{"formula": "disordered RuO2 layer on Ru(0001), with 3.8 OH per nm² (a model of ruthenium's native oxide)", "case": "reaction O-H* + WF6 → O-WF5* + HF, 1.57 nm² cell", "xc": "r2SCAN+rVV10", "remark": "this method missed its lab check on barriers; a lower path may exist; includes a rearrangement of the surface; one patch of a glass that a learned potential made", "reaction barrier from the adsorbed state [eV]": 1.10}
{"formula": "(001) silicon with a Si4O5N2 overlayer", "case": "Si dangling bond (backed by three Si, a model of the Pb1 centre) with added OH near the interface, located in Si, interface 2 at a distance of 1.1 Å", "xc": "HISS", "remark": "one site in one model; shallow levels aren't counted; a lower structure may be missing", "most stable charge state over the full Si bandgap [e]": 0.00}